Calculated properties

| crystal | system | theory | remark | shortest intracluster Mn–Mn distance [angstrom] | distance to the nearest surface F atom [angstrom] | Bader net charge on the supported cluster (positive = electron-deficient) [e] | cluster net spin magnetic moment from Hirshfeld analysis [μ_B] | cluster–substrate binding energy excluding the relaxation of the detached cluster (positive = bound) [eV] |
|---|---|---|---|---|---|---|---|---|
| a 4-atom Mn cluster on TiN(111), with a full layer of F in the places of the next N | lowest heaped or upright form | r2SCAN+rVV10 | an idealized termination | 2.58 | 2.11 | 0.99 | 8.9 | 1.20 |